a-InGaZnO4, In atom (bonded to 5 O; 2.72 Å from the defect) at an O vacancy holding one H (charge +1; as H on metal; the missing O was bonded to 2 In and 1 Ga; nearest metals Ga at 1.9 Å, In at 2.1 Å, In at 2.7 Å, In at 3.5 Å and In at 3.6 Å)
functional: DFT (r2SCAN)
remark: such values missed their lab check, which had only other elements; a learned potential made the glass
QCC C_Q for In-115: -277 MHz
quadrupolar asymmetry parameter ηQ: 0.77